Relaxed structures from a DFT study of Ni substituting for Si at the (113) twin boundary in C54 TiSi2

They can include metastable forms and reference structures, such as a clean host or a free molecule. Learned potentials proposed many of the starting structures, and made any amorphous part.

A slab (96 Si and 48 Ti atoms), relaxed in r2SCAN with the first 20 atoms held:
144
Lattice="9.5151 0 0 3.6002 7.5218 0 0 0 40.75" pbc="T T F"
Si 5.832 3.123 18.405
Si 10.589 3.123 18.405
Si 4.633 6.003 18.535
Si 9.391 6.003 18.535
Ti 3.577 1.875 18.972
Ti 8.335 1.875 18.972
Si 1.158 0.936 19.682
Si 5.915 0.936 19.682
Ti 2.395 4.929 19.682
Ti 7.152 4.929 19.682
Si 4.847 6.037 20.796
Si 9.605 6.037 20.796
Si 2.337 2.722 20.983
Si 7.095 2.722 20.983
Si 7.171 7.128 21.169
Si 11.928 7.128 21.169
Ti 4.743 3.61 21.492
Ti 9.501 3.61 21.492
Ti 1.103 0.764 22.145
Ti 5.861 0.764 22.145
Si 8.321 1.373 6.553
Si 5.974 4.752 6.733
Si 10.752 4.718 6.784
Si 1.155 0.278 7.043
Si 5.967 0.271 7.046
Ti 8.384 3.822 7.303
Ti 3.633 3.858 7.372
Ti 7.216 6.803 7.78
Ti 11.965 6.737 7.899
Si 1.255 2.569 7.966
Si 6.056 2.611 7.999
Si 4.791 5.722 8.596
Si 9.526 5.717 8.595
Si 3.543 1.639 8.784
Si 8.346 1.567 8.93
Si 2.397 4.503 9.437
Si 7.167 4.473 9.402
Ti 1.202 0.478 9.675
Ti 5.97 0.489 9.667
Ti 4.803 3.362 10.204
Ti 9.574 3.351 10.212
Si 7.21 6.829 10.366
Si 11.966 6.816 10.428
Si 2.473 2.216 10.993
Si 7.187 2.23 11.034
Si 4.761 5.72 11.159
Si 9.519 5.727 11.155
Si 4.73 1.106 11.771
Si 9.502 1.112 11.789
Ti 7.161 4.589 11.947
Ti 2.404 4.573 11.972
Ti 5.987 7.482 12.54
Ti 10.74 7.489 12.553
Si 4.801 3.423 12.762
Si 9.562 3.429 12.766
Si 3.638 6.334 13.342
Si 8.397 6.333 13.335
Si 2.359 2.323 13.525
Si 7.121 2.326 13.537
Si 5.945 5.22 14.088
Si 10.699 5.226 14.094
Ti 4.768 1.168 14.313
Ti 9.524 1.168 14.318
Ti 3.587 4.079 14.917
Ti 8.347 4.081 14.92
Si 2.417 0.011 15.093
Si 7.174 0.014 15.099
Si 5.988 2.918 15.717
Si 10.749 2.916 15.715
Si 3.559 6.448 15.859
Si 8.315 6.451 15.856
Si 3.535 1.814 16.438
Si 8.293 1.817 16.44
Ti 5.987 5.264 16.627
Ti 10.744 5.263 16.63
Ti 1.187 0.714 17.244
Ti 5.943 0.715 17.244
Si 3.605 4.074 17.486
Si 8.362 4.074 17.487
Si 7.143 7.067 18.029
Si 11.9 7.067 18.029
Si 2.359 4.873 22.314
Si 7.116 4.873 22.313
Si 3.53 1.903 22.949
Si 8.289 1.902 22.945
Si 4.798 5.928 23.193
Si 9.555 5.929 23.192
Si 5.938 3.078 23.689
Si 10.696 3.075 23.691
Ti 11.907 7.059 23.85
Ti 7.149 7.06 23.85
Ti 3.538 4.165 24.491
Ti 8.294 4.168 24.485
Si 1.138 0.72 24.684
Si 5.891 0.722 24.679
Si 5.937 5.323 25.296
Si 10.693 5.321 25.293
Si 3.59 1.812 25.461
Si 8.343 1.817 25.45
Si 3.603 6.433 26.023
Si 8.359 6.436 26.025
Ti 5.942 2.956 26.237
Ti 10.704 2.957 26.24
Ti 2.355 0.063 26.836
Ti 7.111 0.063 26.818
Si 3.538 4.114 27.031
Si 8.295 4.117 27.018
Si 4.708 1.212 27.627
Si 9.466 1.208 27.605
Si 5.96 5.233 27.776
Si 10.719 5.232 27.767
Si 2.415 2.306 28.395
Si 7.169 2.307 28.373
Ti 3.586 6.382 28.565
Ti 8.348 6.381 28.572
Ti 9.517 3.47 29.144
Ti 4.771 3.464 29.158
Si 5.948 7.51 29.418
Si 10.707 7.512 29.381
Si 2.339 4.606 29.882
Si 7.108 4.606 29.878
Si 9.542 1.08 30.101
Si 4.81 1.086 30.164
Si 4.779 5.747 30.722
Si 9.532 5.74 30.719
Ti 7.174 2.254 30.926
Ti 2.396 2.231 30.978
Ti 7.149 6.912 31.631
Ti 11.86 6.874 31.587
Si 4.804 3.447 31.685
Si 9.577 3.433 31.69
Si 5.91 0.491 32.337
Si 2.534 4.429 32.253
Si 7.289 4.458 32.256
Si 0.852 0.556 32.377
Si 3.884 1.698 33.17
Si 8.492 1.977 33.247
Ti 9.496 5.615 33.245
Ti 4.681 5.62 33.258
Ti 1.429 2.728 33.738
Ti 6.126 2.856 33.746
Si 2.457 0.082 34.045
Si 11.807 5.457 34.274
Si 7.085 5.43 34.367
